First-principles data

sapphire (Al2O3), oxygen vacancy paired with a lanthanum dopant on an aluminum site, net magnetization 1 μB (q = -1), 0 μB (q = -2) by HISS (remark: the spin is unsure; such values missed their lab check) => vertical photoionisation energy for electron release from charge state -2 1.96 eV, photon energy of vertical emission on hole capture at charge -2, if radiative 7.48 eV
HfO2 (Pca21), indium dopant on a hafnium site, net magnetization 1 μB (q = -2), 0 μB (q = -3) by DD-r²SCAN (remark: one charge is never the lowest (negative U); the same atoms are lower as another defect; such values missed their lab check) => vertical photoionisation energy for electron release from charge state -3 2.67 eV, photon energy of vertical emission on hole capture at charge -3, if radiative 4.20 eV